{"formula": "Co5Al3", "sg": "#229", "xc": "r2SCAN+rVV10", "N(E) within ~0.2 eV of EF [states/eV per atom]": 0.248, "spin polarization ratio near the Fermi energy [%]": 62.00, "largest atomic spin magnetic moment [μB]": 2.195}
{"formula": "RbKCa2Sb2", "sg": "#99", "xc": "HSE06", "me* [m0]": 0.24}